| Compound | Case | Method | Remark | Solution energy (taking up monoclinic TaON and giving off monoclinic HfO2) [eV per Ta] | Change on doping in the vacuum-level step (face with the higher vacuum level before doping minus face with the lower vacuum level before doping) [eV] |
|---|---|---|---|---|---|
| unsupported (100) nanosheet comprising 6 cationic layers of orthorhombic Pca21-Hf$_{0.5}$Zr$_{0.5}$O$_2$ | polar axis c, Hf and Zr in alternate planes, 1×2 cell, bare, doped with 1 Ta for Hf and 1 N for O per 51 Å² cell, dopants in the outermost cation layer at the face with the lower vacuum level before doping | r²SCAN on r²SCAN+rVV10 geometries | not checked against measurements; the doped film is only metastable | -0.204 | 0.25 |